Computed values

With HSE06 + transition-state theory with a kT/h prefactor, we obtain for the •Si≡Si3 defect near the HfSiO<sub>4</sub>/Si(001) interface (0.6 Å into the Si from interface 1, the upper (001) face of Si against HfSiO4, total charge 0, reaction: Si• + H2S → Si-SH + H) (remark: one path at one site in one model; a route with other bond changes is lower; the released atom ends up bonded, not free; an end point may not be fully relaxed; more than one step, with one saddle converged; not checked against measurements) a log10 k_−1 (k_−1 in s⁻¹, reverse step, ZPE-corrected) at 125 °C of 9.5 and a log10 k_−1 (k_−1 in s⁻¹, reverse step, ZPE-corrected) at 400 °C of 11.1.